tetragonal YLaSbO2 (I4mm), nitrogen substitutional on oxygen (N_O), sublattice concentration 1/10 by LDA => density of electronic states g(E) within roughly 0.4 eV on either side of the Fermi level 0.185 states/eV per atom
cubic AgPt7 (Fm-3m) by optB86b-vdW => density of electronic states g(E) within roughly 0.4 eV on either side of the Fermi level 1.196 states/eV per atom
trigonal SnW2TaS8 (P3m1), neutral tantalum-on-tungsten antisite defect (Ta_W) (site 2 of 2), supercell of 36 atoms by r²SCAN+SOC => density of electronic states g(E) within roughly 0.4 eV on either side of the Fermi level 0.272 states/eV per atom
rhombohedral Pt5NiAl9 (R3) by GAM => density of electronic states g(E) within roughly 0.4 eV on either side of the Fermi level 0.231 states/eV per atom, E_mix (ref. Al3Ni2 and Al3Pt2, both P-3m1) 8.534 meV/atom
orthorhombic Cu2Co2AlTa (Imm2) by vdW-DF3-opt1 => density of electronic states g(E) within roughly 0.4 eV on either side of the Fermi level 0.750 states/eV per atom
TiTaMoAl (P4mm), Hf substituting for Ta, 1 in 8 by BLYP => density of electronic states g(E) within roughly 0.4 eV on either side of the Fermi level 0.594 states/eV per atom
luzonite Cu3AsS4 by HSE12s => density of electronic states g(E) within roughly 0.4 eV on either side of the Fermi level 0.000 states/eV per atom
TiNi9Zn2 (P4/mmm), neutral Ni vacancy (site 3 of 4), 48-atom cell by r2SCAN => density of electronic states g(E) within roughly 0.4 eV on either side of the Fermi level 0.758 states/eV per atom, spin polarisation near the Fermi level -52.33 %, total spin moment ms of the cell 10.92 μ_B, largest local spin magnetic moment μ_spin 0.565 μ_B
trigonal Cu2CaBaSi2 (P-3m1), antimony substitutional on silicon (Sb_Si), sublattice concentration 1/8 by MS-B86bl (remark: doubtful) => density of electronic states g(E) within roughly 0.4 eV on either side of the Fermi level 0.507 states/eV per atom
triclinic ReW3SSe7 (P1), molybdenum substitutional on tungsten (Mo_W) (next to 2 S and 4 Se), sublattice concentration 1/6 by rVV10 (remark: doubtful: the cells may differ in a second way, such as a distortion that only some of them made, so their differences needn't come from the stated change) => density of electronic states g(E) within roughly 0.4 eV on either side of the Fermi level 0.207 states/eV per atom
triclinic Cu11SbAs4Se16 (P1) by optPBE-vdW => density of electronic states g(E) within roughly 0.4 eV on either side of the Fermi level 0.463 states/eV per atom
D019 GaFe3 (P6_3/mmc), platinum substitutional on gallium (Pt_Ga), sublattice concentration 1/6 by HISS => density of electronic states g(E) within roughly 0.4 eV on either side of the Fermi level 0.298 states/eV per atom, spin polarisation near the Fermi level -34.80 %, total spin moment ms of the cell 51.39 μ_B, largest local spin magnetic moment μ_spin 3.090 μ_B